{"compound": "Ru solute at the Σ3 (111)[1-10] STGB in fcc Cu", "system": "0.66 nm² per solute atom", "method": "r2SCAN", "remark": "not checked against measurements", "surface segregation energy from a substitutional site in bulk Cu, solute at its most stable site on either fracture surface (negative if bound) [eV]": 0.14}